Formula  Symmetry  Case  Functional  net spin moment [Bohr magnetons per atom]
As1 Li1 Mn1  P4/nmm  under biaxial strain of +1% in the (001) plane, other dimensions fixed  GGA-PBE  0.00